DFT results

Compound	Case	Functional	Remark	Change from the bulk in the spacing between cation layers 1 and 2 (counted from the surface, mean of both faces) [%]	Change from the bulk in the spacing between cation layers 2 and 3 (counted from the surface, mean of both faces) [%]	Change from the bulk in the spacing between cation layers 3 and 4 (counted from the surface, mean of both faces) [%]
freestanding (010)-oriented antipolar Pbca HfO2 thin film with a thickness of 6 cation layers	indexed using lattice parameters 10.0, 5.2 and 5.0 Å, applied biaxial strain of -1.5%, nothing adsorbed	r²SCAN+rVV10	this method missed its lab check	1.5	0.5	-0.4
freestanding Al2O3 thin film with (-201) surfaces and 6 cation layers derived from the bulk θ structure (C2/m)	indexed using lattice parameters 11.8, 2.9 and 5.6 Å, 2×1 simulation cell, 2 HF per 41 Å² added to each of the two surfaces	r²SCAN+rVV10	not checked against measurements	5.1	-0.4	0.8